Computed values

r2SCAN+rVV10 predicts that C₁₅H₁₇N₃O₃S (No. 2) has a valence-band hole effective mass at an angle of 3° to a of 0.73 m_e and a hole effective mass at 3° from the normal to the ac plane of 5.2 m_e.

r2SCAN+rVV10 predicts that C₆H₆NO₅P (No. 43) has a first-neighbor distance r(H–O) of 1.02 Å, a first-neighbor distance r(H–N) of 1.06 Å, a first-neighbor distance r(C–H) of 1.08 Å, a first-neighbor distance r(C–O) of 1.22 Å, a C–C nearest-neighbor distance of 1.38 Å and a first-neighbor distance r(P–O) of 1.49 Å.

r2SCAN+rVV10 predicts that TiGeSe₆ (No. 12) has a B0 of 30 GPa.

r2SCAN+rVV10 predicts that C₂H₁₀As₂N₂O₄ (No. 15) has an As 4p electron count per atom (filled states) of 1.8, a centroid of the occupied As 4p PDOS (E_VBM = 0) of -3.67 eV, an O 2p electron count per atom (filled states) of 5.0, a centroid of the occupied O 2p PDOS (E_VBM = 0) of -2.96 eV, a N 2p electron count per atom (filled states) of 4.0 and a centroid of the occupied N 2p PDOS (E_VBM = 0) of -7.45 eV.

r2SCAN meta-GGA gives Fe₅CrTi₆ (No. 71) a Fermi-level DOS projected onto Ti 3d orbitals (per eV per Ti atom) of 0.40, a Fermi-level DOS projected onto Cr 3d orbitals (per eV per Cr atom) of 0.61 and a Fermi-level DOS projected onto Fe 3d orbitals (per eV per Fe atom) of 0.52.

r2SCAN+rVV10 shifted to the HSE06 gap predicts that C9H10CuN6O (P-1) has a direct optical absorption onset E_onset at 1 μm⁻¹ of 3.40 eV, a theoretical optical absorption onset relative to Eg of 0.57 eV, a direct optical absorption onset E_onset at 10 μm⁻¹ of 3.48 eV, a direct optical absorption coefficient α at λ = 589 nm of 0.00 per μm and an ideal solar cell efficiency for a 0.5 μm thick absorber with direct absorption only of 2.7 %.

r2SCAN+rVV10 gives K2HgTeSe (P21/m) a me* along b of 0.15 m_e, a me* at 21° from [101] of 0.51 m_e and a me* at 7° from [101̄] of 3.2 m_e.

r2SCAN meta-GGA predicts that PdK₂H₄ (No. 139) has a rigidity modulus of 8.4 GPa, a Young's modulus E of 21.5 GPa, a transverse contraction ratio of 0.28, a mass density of 2.42 g/cm^3, an inverse volume compressibility of 16.3 GPa and a universal anisotropy of 0.10.

r2SCAN meta-GGA predicts that Ir₆FeV (No. 123) has a D(EF) of 0.86 per eV per atom.

r2SCAN meta-GGA predicts that Os₂As₃P (No. 6) has a theoretical smallest direct band-gap energy Eg,dir of 1.10 eV and a theoretical band-gap energy (incl. SOC) of 0.68 eV.

r2SCAN+rVV10 gives ScLa₂Sb₃ (No. 12) a first-neighbor distance r(Sc–Sb) of 3.03 Å and a first-neighbor distance r(La–Sb) of 3.16 Å.

r2SCAN+rVV10 predicts that FrAs₄O₆Br (No. 191) has a first-neighbor distance r(As–O) of 1.81 Å, a first-neighbor distance r(Fr–O) of 3.33 Å and a first-neighbor distance r(As–Br) of 3.56 Å.

r2SCAN+rVV10 predicts that LiCl₅ (No. 8) has a Cl 3p electron count per atom (filled states) of 5.1 and a centroid of the occupied Cl 3p PDOS (E_VBM = 0) of -2.48 eV.

r2SCAN meta-GGA gives In₂MnTi₆ (No. 189) a manganese electric field gradient (Vzz) of 7.15 ×10²¹ V/m², an asymmetry parameter of the electric field gradient at Mn of 0.01, a magnitude of e²qQ/h at the Mn site of 57.0 MHz, a highest Mn NQR frequency of 17.1 MHz, an indium electric field gradient (Vzz) of 17.1 ×10²¹ V/m² and an asymmetry parameter of the electric field gradient at In of 0.05.

r2SCAN+U predicts that Mn₂TlO₄ (No. 15) has a D(EF) of 0.14 per eV per atom.

HSE06 hybrid DFT gives Cs₈HBr₄Cl₃ (No. 166) a theoretical electronic band gap of 4.10 eV.